Calculated properties

compound & space group & case & functional & remark & result \\
\hline
the gas-phase reaction Ru(EtCp)Et(CO)2 + H2 → Ru(EtCp)H(CO)2 + C2H6 & - & - & PBE0-D3(BJ) & - & absolute value of the TS imaginary frequency 1025 1/cm; internuclear distance of the partially broken H-H bond in the activated complex 1.116 Å; interatomic distance between ruthenium and carbon in the transition state, for the bond that breaks 2.261 Å; d$_{TS}$(C-H), forming bond 1.480 Å; d$_{TS}$(Ru-H), forming bond 1.687 Å \\
aqueous cleavage of the Si-F bond of Si(OSiH3)(OH)2-F (a cluster model of fluorinated SiO2) by water & - & 3 further explicit waters, in pure water, associative path & ωB97M-V/SMD//B3LYP-D4 & this method missed its lab check & ΔG$_{PC}$ relative to isolated reactants (T = 25 °C) 29.8 kJ/mol \\
amorphous Ta$_2$O$_5$ with 4.7 × 10¹⁴ OH groups/cm² & - & reaction O-H* + HfCp(NMe2)3 → O-Hf(C5H5)(NMe2)2* + HNMe2 (first ligand exchange), 1.27 nm² cell & r²SCAN+rVV10 & one patch of a glass that a learned potential made & change in zero-point energy upon adsorption, before any reaction 0.03 eV; ΔZPVE from isolated reactants to isolated products 0.05 eV \\
α-cristobalite SiO$_2$(101) with 4.9 Q³ silanols/nm² & - & N atom (in C2H9N2Si; bonded to 2 H and N; accepting an H bond from O, donating an H bond to O) of the adsorbed product of the step O-SiMe2(NMe2)* + N2H4 → O-SiMe2(NHNH2)* + HNMe2 (earlier: SiMe2(NMe2)2 binds at O-H and loses NMe2 as HNMe2), coverage 0.61 per nm² & HSE06 ΔSCF on r²SCAN+rVV10 geometries & its lab check passed, but had no case like this; the product may have lower forms & N 1s core-electron binding energy (CEBE) from the adsorbate-free substrate's vacuum level on a scale anchored to one measured line 406.01 eV \\
hydroxylated monoclinic HfO2(-111), with 2.3 terminal OH and 2.3 bridging OH per nm² & - & adsorbed product of the step O-H* + Ti(OiPr)4 → O-Ti(OiPr)3* + iPrOH, coverage 0.76 per nm² & r²SCAN on r²SCAN+rVV10 geometries & the product may have lower forms & vacuum level (VL) shift due to the adsorbate, referenced to the adsorbate-free surface -0.77 eV \\
Ti-substituted Al$_3$Ta(110) (Al-terminated, one Al → Ti, site depth 1.1 Å) & - & - & rev-vdW-DF2 & - & height of the titanium atom over the uppermost atoms of the pristine surface -1.23 Å; Ti offset from the lattice site 0.18 Å; nearest Ti–Al separation 2.77 Å; nearest Ti–Ta separation 2.79 Å; Bader net atomic charge Q(Ti) 0.87 e; maximum atomic displacement d$_{max}$ in the host 0.09 Å \\
NH3 adsorbed on 4H-SiC(0001), with one OH on each top Si atom & - & coverage 1.02 per nm², intact & RPA+rSE@PBEsol//r²SCAN+rVV10 & not checked against measurements; an idealized termination & binding energy to the surface (negative if bound) -0.42 eV \\
niobium arsenide NbAs & #109 & free-standing 0.69 nm thick (100) film, 4 atomic layers, with 2.4 H atoms/nm² adsorbed in an ordered layer on the top face, 300 K, current along [010] & RPBE on rescaled r²SCAN geometries & not checked against measurements; a slightly lower magnetic state may exist & width-normalized ballistic conductance 3.49 G₀/nm; Sharvin conductance per unit area 0.387 ×10¹⁵ S/m²; bulk-normalized ballistic conductance per area 7.23; σ/σ$_{bulk}$ (same constant τ) 3.35 \\
Re-substituted 2H-MoSe$_2$ (P63/mmc, 12.5% of the Mo sublattice, 2.0×10²¹ dopants/cm³) & - & bulk layered crystal, periodic array of neutral dopants, at the undoped r2SCAN+rVV10 lattice, no spin-orbit coupling & TASK on r²SCAN+rVV10 geometries & not checked against measurements & energy of the conduction valley at 0.25 of the way from K to H relative to the band edge (undoped host) 0.032 eV; depth of the valence valley at K below the valence band edge (undoped host) 0.330 eV; change on doping in the depth of the valence valley at K below the valence band edge -0.003 eV \\
isolated system of one neutral copper atom and one neutral tantalum atom & - & lowest electronic state found, classical scattering by the repulsive part of the potential, by centre-of-mass energy & scalar-relativistic LDA & not checked against measurements & momentum-transfer cross section at 100 eV 4.07 Å²; momentum-transfer cross section at 300 eV 2.68 Å²; momentum-transfer cross section at 1000 eV 1.57 Å²; momentum-transfer cross section at 3000 eV 0.886 Å² \\
gas-phase reaction ZrCl3(NH2) → ZrCl3 + NH2 & - & - & a collision-limit estimate on ωB97M-V//PBE0-D3(BJ) & not checked against measurements & maximum possible log10 k∞ at 200 °C, k∞ in s⁻¹ -28.6; maximum possible log10 k∞ at 300 °C, k∞ in s⁻¹ -20.7; maximum possible log10 k∞ at 400 °C, k∞ in s⁻¹ -15.2 \\
amorphous multicomponent oxide with In, Ga and Zn cations in a mole ratio of 1:3:2 & - & Ga atom (neighbours O at 1.83, 1.85 and 1.92 Å; H at 1.57 Å; nearest metal Ga at 2.88 Å; 1.57 Å from the defect) at an O vacancy holding one H (charge -1; as H on metal; the missing O was bonded to 1 In and 3 Ga; nearest metals Ga at 1.8 Å, Ga at 2.2 Å, In at 2.2 Å, Ga at 2.4 Å and Ga at 3.0 Å) & HSE06 on r²SCAN geometries & such values missed their lab check; a learned potential made the glass; metals trap two of the electrons, and in HSE06 such forms are almost never as stable as charge +1; includes a lasting rearrangement of the glass & ⁷¹Ga quadrupolar coupling constant C_Q 21.0 MHz; EFG asymmetry parameter η 0.48 \\